{"compound": "ordered Mg0.25Cd0.75S", "space_group": "Pm-3m", "method": "r²SCAN+rVV10", "bulk modulus [GPa]": 85}
{"compound": "MgSc5Nb6O24", "space_group": "P-1", "method": "r2SCAN meta-GGA", "bulk modulus [GPa]": 166}
{"compound": "NaLa5S8", "space_group": "I-4", "method": "r²SCAN+rVV10", "bulk modulus [GPa]": 71}
{"compound": "Ti5Se4", "space_group": "I4/m", "method": "r2SCAN meta-GGA", "bulk modulus [GPa]": 60}
{"compound": "LiAg3O4", "space_group": "P-43n", "method": "r2SCAN meta-GGA", "bulk modulus [GPa]": 128}
{"compound": "ZnAl2SnN4", "space_group": "I-4", "method": "r2SCAN meta-GGA", "bulk modulus [GPa]": 182}
{"compound": "PaV31C31H", "space_group": "C2/m", "method": "r2SCAN meta-GGA", "bulk modulus [GPa]": 288}
{"compound": "La6Nd2O10NF", "space_group": "P2/m", "method": "r2SCAN meta-GGA", "bulk modulus [GPa]": 119}
{"compound": "Rh2InSb", "space_group": "Fm-3m", "method": "r2SCAN meta-GGA", "bulk modulus [GPa]": 160}
{"compound": "Au2HfAl", "space_group": "Fm-3m", "method": "r2SCAN meta-GGA", "bulk modulus [GPa]": 158}
{"compound": "HgMo2O7", "space_group": "Cmc2_1", "method": "r²SCAN+D4", "bulk modulus [GPa]": 55}
{"compound": "LaBe2PN4", "space_group": "P3121", "method": "r2SCAN meta-GGA", "bulk modulus [GPa]": 186}
{"compound": "CsCo3S4", "space_group": "P6/mmm", "method": "r2SCAN meta-GGA", "bulk modulus [GPa]": 26}
{"compound": "Hf13Mo3N16", "space_group": "R3m", "method": "r2SCAN meta-GGA", "bulk modulus [GPa]": 280}
{"compound": "ordered Ta0.5Nb0.5N", "space_group": "P-6m2", "method": "r2SCAN meta-GGA", "bulk modulus [GPa]": 347}
{"compound": "wolframite-type gallium orthotantalate", "space_group": "P2/c", "method": "r2SCAN meta-GGA", "bulk modulus [GPa]": 224}
{"compound": "K2BeSnSe4", "space_group": "I-42m", "method": "DFT (PBEsol)", "bulk modulus [GPa]": 26}
{"compound": "Pt27Cu5", "space_group": "I4/mmm", "method": "r2SCAN meta-GGA", "bulk modulus [GPa]": 256}
{"compound": "Bi12MoSb11Te36", "space_group": "P1", "method": "r²SCAN+rVV10", "bulk modulus [GPa]": 34}
{"compound": "MnAl7Nb8O31F", "space_group": "P1", "method": "r2SCAN meta-GGA", "bulk modulus [GPa]": 179}
{"compound": "body-centered cubic vanadium metal", "method": "r2SCAN meta-GGA", "bulk modulus [GPa]": 194, "measured": "bulk modulus = 160 GPa (298 K)"}
{"compound": "LuYS3", "space_group": "Pnma", "method": "r²SCAN+rVV10", "bulk modulus [GPa]": 77}
{"compound": "Zr5Ge4", "space_group": "P6_3/mcm", "method": "r2SCAN meta-GGA", "bulk modulus [GPa]": 130}
{"compound": "Ti2MnCo3", "space_group": "R-3m", "method": "r2SCAN meta-GGA", "bulk modulus [GPa]": 151}